Within r2SCAN+rVV10, 1T-chromium disulfide is found to have a log-log slope of magnetic moment versus volume of 0.44 and a bulk modulus B of 51.5 GPa. Within r2SCAN+rVV10, C₁₀H₁₃BrO₄S (No. 2) is found to have a calculated energy band gap of 3.92 eV. Within r2SCAN+rVV10, CsCd₄Sb₃ (No. 123) is found to have an electric field gradient V_zz at Cs of -0.36 ×10²¹ V/m², an asymmetry parameter η of the Cs EFG tensor of 0.00, an unsigned quadrupole coupling constant (QCC) of Cs of 0.030 MHz, a Cs NQR frequency ν_NQR (highest line) of 0.006 MHz, an electric field gradient V_zz at Cd of -7.17 ×10²¹ V/m² and an asymmetry parameter η of the Cd EFG tensor of 0.76. Within r2SCAN+U, KFeTi₂O₆ (No. 15) is found to have an avg. Bader vol. (K) of 19.4 Å^3, an avg. Bader vol. (Fe) of 10.2 Å^3, an avg. Bader vol. (Ti) of 7.9 Å^3 and an avg. Bader vol. (O) of 17.5 Å^3. Within r2SCAN + SOC, K₂HfTiO₅ (No. 36) is found to have a hole-band spin splitting of 1 meV and a spin-orbit-induced spin splitting in the conduction band of 5 meV. MnPd₁₂Ga₃ (No. 123) was studied in r²SCAN, where its magnetic moment equals 0.00 μ_B/atom. PuCl3 (P63/m) was studied in r²SCAN, where its bulk-to-shear modulus ratio equals 1.93, its longitudinal sound velocity v_L equals 3.41 km/s, its sound velocity v_T (shear mode) equals 1.89 km/s, its Debye-averaged speed of sound equals 2.10 km/s, its Debye temperature equals 213 K and its minimum lattice thermal conductivity κ_min equals 0.46 W m⁻¹ K⁻¹. Within r²SCAN, Zr3NiIr2In2Al (Amm2) is found to have a bulk modulus B of 151 GPa.